Calculated properties

Task: estimate the LDA result for In₂GaAl₂As₅ (space group No. 119) (remark: doubtful: it includes the strain energy of another functional's geometry).
Answer: formation energy -0.31 eV per atom

Q: What does GGA-PBEsol give for VZnHgGa (space group No. 38)?
A: The volume is 15.4 Å³ per atom.

Task: estimate the r²SCAN result for BeSe₂ (space group No. 58).
Answer: calculated smallest direct gap 0.787 eV

Task: estimate the GGA-PBEsol result for Ga₂GeTe₄ (space group No. 119).
Answer: formation energy -0.08 eV per atom

Q: What does r²SCAN+rVV10 give for FeCo₃Ge (space group No. 63) (at 4 GPa)?
A: The volume is 11.1 Å³ per atom.

Task: estimate the rSCAN result for Pb₂HfO₄ (space group No. 139).
Answer: formation energy -2.33 eV per atom

Q: What does r²SCAN+rVV10 give for ZrNi₃Ge₂Si₂ (space group No. 6)?
A: The density of states within about 0.2 eV of the Fermi level is 0.374 states/eV per atom.

Task: estimate the r²SCAN result for 2H-silicon carbide.
Answer: calculated band gap 2.66 eV
In experiments on it, the band gap is 3.2 eV (2H).

Task: estimate the r²SCAN+D3(BJ) result for C5H7I2N5 (space group Pnma).
Answer: hole mass (harmonic mean over directions) 3.421 m_e

Task: estimate the SevenNet-0 (machine-learned potential) result for HgRhF₆ (space group No. 148).
Answer: volume 14.8 Å³ per atom

Q: What does GGA-PBEsol give for La3Cu (space group Pnma) (+0.75% biaxial strain in the (001) plane)?
A: The volume is 29.5 Å³ per atom.

Q: What does GGA-PBEsol give for Ag₁₂Zn₃Sn (space group No. 123)?
A: The formation energy is -0.03 eV per atom.

Q: What does PBEsol+DMFT give for Fe₅CoGa₂ (space group No. 55) ([100] axis strained uniaxially by -1%)?
A: The largest lasting moment of a d shell in the paramagnet is 1.842 μB and the largest instantaneous moment of a d shell is 2.337 μB.

Task: estimate the MS-PBEl result for ZrAuSb (space group No. 62).
Answer: volume 21.1 Å³ per atom

Task: estimate the LDA result for ScMg₅ (space group No. 8) (at 1 GPa).
Answer: density of states within about 0.2 eV of the Fermi level 0.698 states/eV per atom

Q: What does TASK give for Ag₂ZnSiSeTe₃ (space group No. 8) (remark: doubtful)?
A: The electron effective mass is 0.16 electron masses.